Computed values

Crystal & Symmetry & Method & Remark & Alloy formation enthalpy from the P2/m parent compounds LaIn₂BiTe₄ and LaIn₂BiS₄ [meV per atom] \\
\hline
LaIn₂BiTe₂S₂ & P2/m, No. 10 & r2SCAN+SOC & doubtful: the cell and its end members may not have kept one structure & 15.07 \\